DFT results

r2SCAN ΔSCF on r2SCAN+rVV10 geometries predicts that a surface Co atom (bonded to 9 Co, and to C and O of the adsorbate; level with the adsorbate-free surface's top heavy atom; one of 3 alike) beside the adsorbed product of the step CCTBA → CO* + C11H10Co2O5* (CCTBA dissociates at its Co-C bond) on Co(0001) (clean surface) (coverage 1.19 per nm²) (remark: its lab check passed, but had no case like this; the product may have lower forms; about the mean of a spin-split line) has a ΔBE(Co 2p3/2) vs. the substrate peak of -0.11 eV, a Co 2p3/2 XPS shift due to initial-state effects, measured from the substrate's own peak of -0.10 eV and a final-state contribution to the Co 2p3/2 core-level shift relative to the substrate peak of -0.01 eV.